Q: What does r²SCAN give for BaIr3Ga2 [P6/mmm] (remark: metallic, and in good metals electrons carry most of the heat)?
A: The bulk-to-shear modulus ratio is 2.03, the compressional wave velocity is 4.47 km/s, the shear wave velocity is 2.44 km/s, the average speed of sound is 2.72 km/s, the Debye temperature is 307 K and the minimum lattice thermal conductivity κ_min is 0.75 W/m-K.